{"formula": "Sc4PdGa3", "sg": "P4/mmm", "case": "neutral Sc-on-Ga antisite (site 2 of 2), 32-atom cell, from the pure elements", "xc": "TM", "remark": "doubtful: it includes the strain energy of another functional's geometry", "formation enthalpy [eV]": 1.73}
{"formula": "In8P3Sb5", "sg": "No. 160", "case": "neutral vacancy on the P sublattice (site 3 of 3), 48-atom supercell, referenced to the pure elements", "xc": "mBEEF", "remark": "doubtful: it includes the strain energy of another functional's geometry", "formation enthalpy [eV]": 2.54}
{"formula": "Cd3Hg2ZnTe6 (cadmium mercury zinc telluride)", "sg": "No. 1", "case": "neutral F interstitial defect, 36-atom supercell, referenced to the pure elements", "xc": "PBEsol", "remark": "doubtful", "formation enthalpy [eV]": -2.12}
{"formula": "Cu2SiSe3", "sg": "No. 44", "case": "neutral Se-on-Cu antisite, 30-atom supercell, referenced to the pure elements", "xc": "r2SCAN", "formation enthalpy [eV]": 2.09}
{"formula": "Sr2Pt4Al3Si (strontium platinum aluminum silicide)", "sg": "No. 21", "case": "neutral Si-on-Al antisite (4-fold site), 30-atom supercell, referenced to the pure elements", "xc": "PBEsol", "formation enthalpy [eV]": 0.09}
{"formula": "huntite-type LaFe3B4O12", "case": "neutral vacancy on the Fe sublattice, 40-atom supercell, referenced to the pure elements", "xc": "PBEsol", "remark": "not the ground state", "formation enthalpy [eV]": 4.82}
{"formula": "CaZnAsH", "sg": "R-3m", "case": "neutral H vacancy, 56-atom cell, from the pure elements", "xc": "r2SCAN+D3(BJ)", "formation enthalpy [eV]": 1.15}
{"formula": "Ca2Pt6Si3 (calcium platinum silicide)", "sg": "No. 157", "case": "neutral vacancy on the Pt sublattice (10-fold site), 33-atom supercell, referenced to the pure elements", "xc": "r2SCAN", "formation enthalpy [eV]": 1.57}
{"formula": "intermetallic MnAu5Cu", "sg": "No. 123", "case": "neutral vacancy on the Mn sublattice, 28-atom supercell, referenced to the pure elements", "xc": "PBEsol", "formation enthalpy [eV]": 0.41}
{"formula": "BaAgAuSnSe4", "sg": "C2", "case": "neutral Ag interstitial, 32-atom cell, from the pure elements", "xc": "PET-OMat-S (machine-learned potential)", "formation enthalpy [eV]": 0.93}
{"formula": "Na2PtTe2", "sg": "Cmc21", "case": "neutral Na vacancy (7-fold site), 30-atom cell, from the pure elements", "xc": "HSE06", "remark": "doubtful: it includes the strain energy of another functional's geometry", "formation enthalpy [eV]": 2.30}
{"formula": "TiFeNiAl", "sg": "F-43m", "case": "neutral Fe-on-Ti antisite, 32-atom cell, from the pure elements", "xc": "MS-PBEl", "remark": "doubtful: it includes the strain energy of another functional's geometry", "formation enthalpy [eV]": 1.06}